First-principles data

When a (1 0 0)-oriented YMnGe surface (P4/nmm, No. 129) (11.8 Å film) is calculated with MACE-MPA-0 (machine-learned potential), the surface energy is 1.2 J/m².